Computed values

When nickel monoaluminide (#221) (in shear on (123) along [-1-11], other stresses relaxed) is calculated with r²SCAN, the shear modulus G at small strain is 55 GPa. We ran transition-state theory on rev-vdW-DF2//r2SCAN+rVV10 on methoxytrimethylsilane adsorbed on non-crystalline Al2O3 with 7.2 surface OH groups per square nanometer (1.11 nm² cell, gas at 10 Pa) (remark: not checked against measurements; one patch of a glass that a learned potential made; the slab has a lower form) and found that its log10 of the equilibrium fractional coverage by the intact molecule at 250 °C, ignoring reactions is -5.8. We ran DD-PBE0 on a water molecule taken up intact or as two OH groups by an amorphous oxide of indium, gallium and zinc in the atomic ratio 3:2:1 (Fermi level at the conduction band minimum, against water vapour) (remark: a learned potential made the glass; not checked against measurements, and a related check on crystals missed; without dispersion) and found that its standard deviation over sites beside voids of the formation energy (charge 0, as two hydroxyls) is 0.42 eV and its standard deviation over sites beside voids of the formation energy (charge 0, as a whole molecule) is 0.25 eV. We ran rev-vdW-DF2//r2SCAN+rVV10 on the reaction O-H* + HfI4 → O-HfI3* + HI (first ligand exchange) on hydroxylated monoclinic HfO2(-111), with 2.3 terminal OH and 2.3 bridging OH per nm² (1.31 nm² cell) (remark: not checked against measurements) and found that its energy of reaction between isolated reactants and isolated products is -1.28 eV, its reaction energy from separated reactants to separated products, best site found is -1.75 eV, its reaction energy excluding product desorption (separated reactants to adsorbed products) is -1.87 eV and its desorption energy of the gas-phase product is 0.60 eV. We ran transition-state theory on optB88-vdW//r2SCAN+rVV10 on the reaction Al(iBu)3 → C12H26Al* + H* (by C-H scission; Al(iBu)3 = triisobutylaluminium) on bare W(110) slab (1.48 nm² cell, gas at 10 Pa) (remark: r2SCAN+rVV10 missed its lab check on sticking probabilities; with estimated vibrations) and found that its E_a(from adsorbed state, 250 °C) in the Arrhenius rate law is 0.41 eV, its log10 k_fwd (k_fwd in s⁻¹, adsorbed reactant) at 250 °C is 9.6, its log10 of the reverse rate constant in s⁻¹ at 250 °C is -0.3 and its log10 of the reaction probability at 250 °C is 0.0. We ran r2SCAN with half a core hole on an O atom (neighbours Zn at 1.89 Å (which has 3 O), Zn at 2.05 Å (5 O), Zn at 2.06 Å (4 O), Zn at 2.15 Å (4 O); 2.86 Å from the defect) at an O vacancy (charge 0; the missing O was bonded to 4 Zn; nearest metals Zn at 1.7 Å, Zn at 1.8 Å, Zn at 2.0 Å, Zn at 2.1 Å and Zn at 2.8 Å) in amorphous In-Ga-Zn oxide (In:Ga:Zn = 1:1:4) (1 eV broadening, energy scale calibrated to ZnO's measured peak) (remark: not checked against measurements; a learned potential made the glass) and found that its O K-edge absorption cross section at the 1st of 4 peaks is 1.12 Mb, its σ_abs at O K-edge peak 2 of 4 is 0.86 Mb, its photoabsorption cross-section σ at the 3rd of 4 O K-edge peaks is 0.88 Mb and its σ_abs at the 4th of 4 O K-edge maxima is 0.54 Mb. When gaseous ZnEt(OSiMe3) (name: ethyl(trimethylsiloxo)zinc) is calculated with ωB97M-V//ωB97X-D3(BJ) (remark: the ion is at best metastable), the proportion of Zn 4s character in the extra electron's orbital in the optimised anion structure is 44 %, the proportion of C 2p character in the extra electron's orbital in the optimised anion structure is 13 %, the proportion of C 2s character in the extra electron's orbital in the optimised anion structure is 5 %, the proportion of O 2p character in the extra electron's orbital in the optimised anion structure is 4 %, the portion of the geometry-optimised anion's extra-electron orbital falling outside the shells occupied in the free atoms is 29 % and the root-mean-square radius of the excess electron's orbital at the optimized anion geometry is 2.4 Å. We ran scalar-relativistic PBE0 on an isolated pair of neutral H and Li atoms (lowest electronic state found, head-on collision, by centre-of-mass energy) (remark: not checked against measurements) and found that its distance of closest approach at 1 eV is 0.947 Å, its distance of closest approach at 3 eV is 0.841 Å, its distance of closest approach at 10 eV is 0.636 Å, its distance of closest approach at 30 eV is 0.3928 Å, its distance of closest approach at 100 eV is 0.1934 Å and its distance of closest approach at 300 eV is 0.0945 Å.